A (110)-oriented surface of Ru-Pt-Ni-Al compound RuPt2Ni2Al5 (#99) (film thickness 4.2 Å) was studied in GGA-PBEsol, where its WF equals 4.91 eV.
Within r²SCAN, the (010) surface of WMoSiGe3 (Cm) (9.8 Å film) is found to have a WF of 4.84 eV.
A (101)-oriented surface of Ir-Rh compound Ir2Rh (#123) (film thickness 10.5 Å) was studied in HSE, where its WF equals 4.80 eV.
A (110)-oriented surface of La-Zn-Al compound LaZnAl (#12) (film thickness 3.9 Å) was studied in r²SCAN, where its WF equals 3.24 eV.
Within r2SCAN+rVV10, a (110)-oriented surface of Mg-Sc-Ir-Ni compound MgScIrNi (#216) (film thickness 8.8 Å) is found to have a WF of 4.03 eV.
A 2D sheet of GeSbTe3 was studied in GGA-PBEsol (remark: doubtful), where its WF equals 4.83 eV.
The (10-10) surface of Pd6Sb2P (P-62m) (12.0 Å film) was studied in r²SCAN, where its WF equals 4.65 eV.
A (0001)-oriented surface of Ta-Zn compound TaZn3 (#194) (film thickness 11.1 Å) was studied in r2SCAN+SOC, where its WF equals 4.28 eV.